orthorhombic RuAl2 (001) surface [Fddd], 8.8 Å film by rSCAN → work function Φ 4.60 eV
MgLaYAg [P4mm] by PBEsol → electronic density of states near the Fermi level (within about 0.2 eV) 1.004 states/eV per atom, average v_F 2.589 10⁵ m/s
trigonal Mn2Ga2Se5 [P-3m1] by optB86b-vdW (remark: not the ground state; doubtful: it includes the strain energy of another functional's geometry) → E_f -0.44 eV atom⁻¹
rhombohedral Cs3Rb2CuSb2 [R-3m] by PBEsol → C44 4.43 GPa, Poisson's ratio from the Hill-averaged bulk and shear moduli 0.302, polycrystalline P-wave velocity 2.327 km/s, S-wave velocity of the polycrystalline material 1.240 km/s, θ_D^el 120.2 K